PET-OMat-S (machine-learned potential) predicts that monoclinic Ag2In2Te3Se [Pc, no. 7] has an E_form of -0.33 eV atom⁻¹.

SG4 gives the orthorhombic HfNiGe(1 0 0) surface [Pnma, no. 62] (6.4 Å thick) a DOS near EF (about ±0.2 eV) of 0.629 states/eV per atom.

MACE-MPA-0 (machine-learned potential) gives the hexagonal Rb3OI(11-20) surface [P63/mmc, no. 194] (11.6 Å thick) a surface energy of 0.11 J/m2.

MS0 gives a Sr dopant on an Y site (SrY) (6-fold site) in X2-yttrium oxyorthosilicate (sublattice concentration 1/8) (remark: doubtful: it includes the strain energy of another functional's geometry) an energy of substitution of 4.21 eV.

HSE06+D3(BJ) gives a Cl dopant on a Te site (ClTe) (site 3 of 3) in triclinic Mo4S2Se3Te3 [P1, no. 1] (sublattice concentration 1/6) (remark: doubtful: a missing or small moment may come from starting with too little spin, or none) a calculated HOMO-LUMO gap of 0.000 eV.

r²SCAN+D3(BJ) predicts that a neutral Se-site vacancy (VSe) (site 2 of 2) in monoclinic ZrSe2Br2 [C2/m, no. 12] (30 atoms per supercell) has a max. displacement of host atoms of 1.082 angstrom.

HSE06 predicts that a La dopant on a Mg site (LaMg) in monoclinic MgCd3Zn2O6 [Pm, no. 6] (sublattice concentration 1/4) has a calculated largest gap near EF of 1.558 eV and a calculated HOMO-LUMO gap of 0.000 eV.

r2SCAN predicts that the monoclinic WSb2S(0 1 0) surface [C2/m, no. 12] (6.4 Å thick) has a DOS near EF (about ±0.2 eV) of 0.384 states/eV per atom.

r²SCAN+SOC predicts that a Si dopant on a Ge site (SiGe) (site 4 of 6) in monoclinic Ge3C4 [Cm, no. 8] (sublattice concentration 1/18) has a DOS near EF (about ±0.4 eV) of 0.153 states/eV per atom.

PET-OMat-S+D3(BJ) (machine-learned potential) gives the orthorhombic CsAlH2(1 0 0) surface [Cmcm, no. 63] (11.9 Å thick) a surface energy of 0.37 J/m2.

r2SCAN predicts that a neutral Ag-site vacancy (VAg) (site 5 of 6) in tetragonal AuAg15In4 [P4/mmm, no. 123] (40 atoms per supercell) has a DOS near EF (about ±0.4 eV) of 0.302 states/eV per atom.

HISS predicts that the orthorhombic ordered Hf0.25Ti1.75N(0 1 0) surface [Imm2, no. 44] (6.9 Å thick) (remark: doubtful: it includes the strain energy of another functional's geometry) has a surface energy of 2.47 J/m2.